## Bi2Sn3Se6 [R-3m, no. 166]
r2SCAN+rVV10 results
EFG Vzz (Bi): -1.39 ×10²¹ V/m²
electric field gradient asymmetry η at the bismuth nucleus: 0.00
magnitude of the Bi quadrupole coupling constant: 14.2 MHz
position of the highest-frequency peak in the bismuth NQR spectrum: 2.37 MHz

## RaY2F8 [C2/m, no. 12]
r2SCAN results
EFG Vzz (Ra): 5.93 ×10²¹ V/m²
electric field gradient asymmetry η at the radium nucleus: 0.43
EFG Vzz (Y): 3.49 ×10²¹ V/m²
electric field gradient asymmetry η at the yttrium nucleus: 0.08

## Zr8C3N3S2 [P-3m1, no. 164]
r2SCAN results
Drude plasma frequency: 3.02 eV
RMS Fermi velocity: 4.36 ×10⁵ m/s
product of resistivity and mean free path: 26.5 ×10⁻¹⁶ Ω m²
minimum plasma frequency: 2.41 eV
largest intraband plasma frequency: 3.28 eV
ρ × λ (best axis): 22.4 ×10⁻¹⁶ Ω m²

## Cu6TiMoSe8 [P-42m, no. 111]
r2SCAN results
volume-normalized absorption cross section of a small nanosphere in water (400–700 nm): 8.8 μm²/μm³
volume-normalized absorption cross section of a small nanosphere in water (700–1350 nm): 4.1 μm²/μm³

## LaRh4Cu [P-6m2, no. 187]
HSE06 results
computed band gap: 0.00 eV

## Rb3DyHo2O6 [C2/m, no. 12]
r2SCAN results
remark: 4f levels left out
E above hull: 2 meV per atom
crystal density: 6.92 g/cm^3

## Ca2IClF2 [P4mm, no. 99]
r2SCAN+rVV10 results
electron effective mass: 0.71 m_0

## Mg12Pd6Ga [R-3, no. 148]
r2SCAN results
E_form: -0.45 eV per atom

## Sr3MnSi2O8 [P-3m1, no. 164]
r2SCAN+U results
cell volume per atom: 13.2 Å^3/atom

## Sc6GaAs2S3 [C2/m, no. 12]
r2SCAN results
absorptive part of the interband relative permittivity at 3 eV: 7.8
absorptive part of the interband relative permittivity at 5 eV: 7.3

## Fe3ZnSb8 [P2/m, no. 10]
r2SCAN results
density of states at the Fermi level: 0.33 per eV per atom

## Mg3Pd3Ga2 [Cmcm, no. 63]
r2SCAN results
density of states at the Fermi level: 0.31 per eV per atom

## Ti3Au4Sn4 [I-42m]
r2SCAN results
electron effective mass: 1.00 m_0

## Mg3Cu5 [Cmmm]
r2SCAN results
E_form: -0.01 eV per atom

## Sc3RuAg2 [P4/mmm, no. 123]
r2SCAN results
absorptive part of the interband relative permittivity at 3 eV: 10
absorptive part of the interband relative permittivity at 5 eV: 7.6

## Ni7Sn2SiP2 [I4/mmm, no. 139], Sn-119 Moessbauer spectrometry
r2SCAN results
Sn IS vs. CaSnO3 or SnO2: 2.11 mm/s
ΔEQ(Sn): -0.64 mm/s
EFG Vzz (Sn): 7.72 ×10²¹ V/m²
electric field gradient asymmetry η at the tin nucleus: 0.00

## Tl(HF)2(AsF6) [C2/m]
r2SCAN results
cell volume per atom: 14.6 Å^3/atom

## monoclinic double perovskite La2MgHfO6
r2SCAN results
energy separation between the two highest valence bands: 0.00 eV

## Ti2P [Pnma, no. 62]
r2SCAN results
reflectivity for light of wavelength 450 nm: 50 %
reflectivity for light of wavelength 550 nm: 49 %
reflectivity for light of wavelength 633 nm: 53 %
reflectivity for light of wavelength 650 nm: 53 %

## Sr2Cu4AlSi [P-3m1, no. 164]
r2SCAN results
mean Bader basin volume V_Bader of Sr: 21.1 Å³
mean Bader basin volume V_Bader of Cu: 20.6 Å³
mean Bader basin volume V_Bader of Al: 13.6 Å³
mean Bader basin volume V_Bader of Si: 24.3 Å³

## Ce2Pd4In5 [P2_1/m, no. 11]
r2SCAN results
computed band gap: 0.00 eV

## HfNi5P [P4/mmm]
r2SCAN results
E_form: -0.50 eV per atom

## KTbTe4 [P4/nbm, no. 125]
r2SCAN+rVV10 results
electron DOS effective mass: 2.7 m_0
conduction band effective density of states Nc at room temperature: 1.1e+20 cm^-3
energy separation between the two lowest conduction bands: 0.00 eV
hole effective mass mh*: 0.38 m_0
density of states effective mass of holes: 0.81 m_0
valence-band effective DOS at room temperature: 1.8e+19 cm^-3

## Mo4FeB3 [I4/mcm, no. 140]
r2SCAN results
number of electrons in occupied 4d states per Mo atom: 5.1
molybdenum 4d band centre (filled states only, Fermi level at zero): -3.42 eV
number of electrons in occupied 3d states per Fe atom: 6.6
iron 3d band centre (filled states only, Fermi level at zero): -3.20 eV
number of electrons in occupied 2p states per B atom: 2.5
boron 2p band centre (filled states only, Fermi level at zero): -4.45 eV